DFT-r2SCAN predicts that NaCu3O4 [Pm-3n] (remark: the magnetic order is undecided) has a largest atomic moment of 0.27 μB, a magnetisation of 0.00 T, a size of the spin polarisation at Fermi level of 0.00 % and a lead of parallel spins over the best other order of -3 meV per magnetic atom.
DFT-r2SCAN predicts that VS (vanadium monosulfide) [P63/mmc, hexagonal] has a largest atomic moment of 2.22 μB, a magnetisation of 0.00 T and a lead of parallel spins over the best other order of -353 meV per magnetic atom.
DFT-r2SCAN predicts that KCuNpS3 [Cmcm, orthorhombic] (remark: the magnetic order is undecided) has a largest atomic moment of 2.98 μB and a magnetisation of 0.24 T.
DFT-r2SCAN predicts that VNi12CuZn2 [P4/mmm, tetragonal] has a largest atomic moment of 0.60 μB, a magnetisation of 0.29 T and a size of the spin polarisation at Fermi level of 69 %.
DFT-r2SCAN gives Ta2Co3Ru [P63/mmc, hexagonal] a largest atomic moment of 1.51 μB, a magnetisation of 0.00 T, a size of the spin polarisation at Fermi level of 0.00 % and a lead of parallel spins over the best other order of -31 meV per magnetic atom.
DFT-r2SCAN gives TiTa3Al8 [P4/mmm, tetragonal] (remark: the magnetic order is undecided) a largest atomic moment of 0.41 μB, a magnetisation of 0.02 T, a size of the spin polarisation at Fermi level of 6 % and a lead of parallel spins over the best other order of 0.0 meV per magnetic atom.
r²SCAN+rVV10 gives AlV2Se4 [P21/m, monoclinic] (remark: the magnetic order is undecided) a largest atomic moment of 2.26 μB, a magnetisation of 0.16 T, a size of the spin polarisation at Fermi level of 3 % and a lead of parallel spins over the best other order of -21 meV per magnetic atom.
DFT-HSE06 predicts that GaCrMo2O8 [Immm] has a largest atomic moment of 2.40 μB, a magnetisation of 0.00 T and a lead of parallel spins over the best other order of -7 meV per magnetic atom.
DFT-r2SCAN predicts that Sc2Mg2Zr4Nb2Al9 [P-6m2] (remark: the magnetic order is undecided) has a largest atomic moment of 0.08 μB, a magnetisation of 0.02 T, a size of the spin polarisation at Fermi level of 8 % and a lead of parallel spins over the best other order of 1 meV per magnetic atom.
DFT-r2SCAN gives NaCr2O4 [Fd-3m, cubic] a largest atomic moment of 2.17 μB, a magnetisation of 0.76 T, a size of the spin polarisation at Fermi level of 100 % and a lead of parallel spins over the best other order of 19 meV per magnetic atom.
DFT-r2SCAN gives Co4GeAs3 [Pm, monoclinic] (remark: the magnetic order is undecided) a largest atomic moment of 0.17 μB, a magnetisation of 0.05 T, a size of the spin polarisation at Fermi level of 49 % and a lead of parallel spins over the best other order of 1 meV per magnetic atom.
DFT-r2SCAN gives Pu4Ge3 [I-43d, cubic] a largest atomic moment of 4.83 μB, a magnetisation of 1.38 T, a size of the spin polarisation at Fermi level of 70 % and a lead of parallel spins over the best other order of 44 meV per magnetic atom.
DFT-r2SCAN gives YGa [Cmcm, orthorhombic] a largest atomic moment of 0.10 μB, a magnetisation of 0.06 T, a size of the spin polarisation at Fermi level of 42 % and a lead of parallel spins over the best other order of 11 meV per magnetic atom.
DFT-r2SCAN predicts that Hf31RuO64 [P1] (remark: the magnetic order is undecided) has a largest atomic moment of 1.13 μB and a magnetisation of 0.02 T.
DFT-r2SCAN predicts that Ti7V2Sn2C8 [P-3m1, trigonal] (remark: the magnetic order is undecided) has a largest atomic moment of 0.55 μB, a magnetisation of 0.00 T, a size of the spin polarisation at Fermi level of 0.00 % and a lead of parallel spins over the best other order of -1 meV per magnetic atom.
r²SCAN+U gives CuNi16IrO18 [P312, trigonal] a largest atomic moment of 1.67 μB, a magnetisation of 0.14 T and a lead of parallel spins over the best other order of -91 meV per magnetic atom.
r²SCAN+U predicts that CrTa16Mo7O48 [Cm, monoclinic] has a largest atomic moment of 3.13 μB, a magnetisation of 0.00 T and a lead of parallel spins over the best other order of -15 meV per magnetic atom.
r²SCAN+rVV10 gives Al2TiS4 [P-3m1, trigonal] (remark: the magnetic order is undecided) a largest atomic moment of 1.18 μB, a magnetisation of 0.00 T and a size of the spin polarisation at Fermi level of 0.00 %.
DFT-r2SCAN gives V8MnAl [P4/m] (remark: the magnetic order is undecided) a largest atomic moment of 2.58 μB, a magnetisation of 0.21 T, a size of the spin polarisation at Fermi level of 0.00 % and a lead of parallel spins over the best other order of -7 meV per magnetic atom.
DFT-r2SCAN predicts that Sc2Co3Ge [P63/mmc] has a largest atomic moment of 1.64 μB, a magnetisation of 0.48 T, a size of the spin polarisation at Fermi level of 2 % and a lead of parallel spins over the best other order of 5.4 meV per magnetic atom.
DFT-HSE06 gives Lu3V8PO24 [P1] a largest atomic moment of 0.75 μB, a magnetisation of 0.00 T and a lead of parallel spins over the best other order of -2.1 meV per magnetic atom.
r²SCAN+rVV10 gives GdCu8Cd3GaGe3Te4Se12 [Cm, monoclinic] (remark: the magnetic order is undecided) a largest atomic moment of 6.99 μB, a magnetisation of 0.11 T and a lead of parallel spins over the best other order of -1 meV per magnetic atom.
SCAN gives Cr2RhO6 [Cmmm, orthorhombic] a largest atomic moment of 1.85 μB, a magnetisation of 0.44 T, a size of the spin polarisation at Fermi level of 39 % and a lead of parallel spins over the best other order of 33 meV per magnetic atom.
DFT-r2SCAN predicts that Sc2Nb2F13 [P1] (remark: the magnetic order is undecided) has a largest atomic moment of 0.93 μB, a magnetisation of 0.00 T and a lead of parallel spins over the best other order of -0.7 meV per magnetic atom.
DFT-r2SCAN predicts that Nb2N3 [Ia-3] (remark: the magnetic order is undecided) has a largest atomic moment of 0.16 μB, a magnetisation of 0.07 T and a size of the spin polarisation at Fermi level of 4 %.
DFT-r2SCAN predicts that MgCrZr2N4 [I-4m2, tetragonal] has a largest atomic moment of 2.65 μB, a magnetisation of 0.37 T, a size of the spin polarisation at Fermi level of 10 % and a lead of parallel spins over the best other order of 58 meV per magnetic atom.
DFT-r2SCAN gives TaMnRu2 [Fm-3m] a largest atomic moment of 3.83 μB, a magnetisation of 0.00 T, a size of the spin polarisation at Fermi level of 0.00 % and a lead of parallel spins over the best other order of -6 meV per magnetic atom.
r²SCAN+U predicts that Gd15MgTi15SiO48 [P1, triclinic] has a largest atomic moment of 6.84 μB, a magnetisation of 1.12 T and a lead of parallel spins over the best other order of -24 meV per magnetic atom.
DFT-r2SCAN predicts that CsSc6Te8 [P2/m, monoclinic] (remark: the magnetic order is undecided) has a largest atomic moment of 0.15 μB, a magnetisation of 0.00 T, a size of the spin polarisation at Fermi level of 0.00 % and a lead of parallel spins over the best other order of -4 meV per magnetic atom.
DFT-r2SCAN gives Zr6Os4Tl3 [I4/mmm] (remark: the magnetic order is undecided) a largest atomic moment of 0.08 μB, a magnetisation of 0.01 T, a size of the spin polarisation at Fermi level of 4 % and a lead of parallel spins over the best other order of 1 meV per magnetic atom.
r²SCAN+U predicts that Mg4NiO5 [Ama2, orthorhombic] has a largest atomic moment of 1.67 μB, a magnetisation of 0.00 T and a lead of parallel spins over the best other order of -61 meV per magnetic atom.
DFT-r2SCAN predicts that W2CoSn [I4/mmm] has a largest atomic moment of 1.59 μB, a magnetisation of 0.35 T, a size of the spin polarisation at Fermi level of 23 % and a lead of parallel spins over the best other order of 5 meV per magnetic atom.